First-principles data

- zinc-blende GaAs in F-43m, Si on As's site next to a vacancy of As, charge +1, spin 1/2, about Cs symmetry, nucleus: As with 4 Ga at 2.45 to 2.48 Å, 2.45 Å from the atom with the most spin: DD-PBE0 on HSE06 geometries (remark: this charge is never the stable one; the isotropic part lacks core polarization) ⁷⁵As isotropic hyperfine coupling constant a<sub>iso</sub> 24.7 MHz, axial hyperfine interaction parameter b for ⁷⁵As (where A∥ = a + 2b) 12.1 MHz